First-principles data

formula & symmetry & system & theory & remark & net spin magnetization integrated over the cell [μ_B] & largest local spin magnetic moment μ$_{spin}$ [μ_B] \\
\hline
HfTiS$_4$ & P-3m1 & Nb atom occupying a Ti lattice site, sublattice concentration 1/4 & rev-vdW-DF2 & doubtful & 0.109 & 0.032 \\